Calculated properties

Compound, Symmetry, Case, Functional, Result
MgNi6As4, "P-6m2, hexagonal", -, AM05, average DOS within approximately ±0.4 eV of the Fermi level 0.574 states/eV per atom
HfTi2PdNi3P4, "Pm, monoclinic", -2% biaxial strain in the (001) plane, SCAN, average DOS within approximately ±0.4 eV of the Fermi level 0.323 states/eV per atom
InNi4, "Immm, orthorhombic", spins alternating (010) planes, r2SCAN meta-GGA, average DOS within approximately ±0.4 eV of the Fermi level 1.347 states/eV per atom; largest atomic spin magnetic moment 0.146 μ_B; E − E(FM start) 40.74 meV per Ni atom
Pd10Au2In3Bi, "Pmmm, orthorhombic", -, TM, average DOS within approximately ±0.4 eV of the Fermi level 0.347 states/eV per atom